DFT results

| formula | system | theory | remark | result |
|---|---|---|---|---|
| perovskite-phase SrZrO₃ with 1 aluminum and 1 niobium co-substituted for zirconium in every 8 formula units | zero-stress geometry in P1̄, lowest-energy atomic arrangement found, axes chosen so that apc ≤ bpc ≤ cpc | PBEsol on r²SCAN+rVV10 geometries | not checked against measurements | mean Born effective charge of Nb along a 7.36 e; mean Born effective charge of Nb along b 7.28 e; mean Born effective charge of Nb along c 6.22 e; mean Born effective charge of Al along a 3.66 e; mean Born effective charge of Al along b 3.66 e; mean Born effective charge of Al along c 4.11 e |
| perovskite-phase SrZrO₃ with 1 yttrium and 1 niobium co-substituted for zirconium in every 8 formula units | zero-stress geometry in P1̄, lowest-energy atomic arrangement found, axes chosen so that apc ≤ bpc ≤ cpc | PBEsol on r²SCAN+rVV10 geometries | not checked against measurements | mean Born effective charge of Nb along a 7.27 e; mean Born effective charge of Nb along b 7.21 e; mean Born effective charge of Nb along c 6.74 e; mean Born effective charge of Y along a 4.41 e; mean Born effective charge of Y along b 4.48 e; mean Born effective charge of Y along c 4.57 e |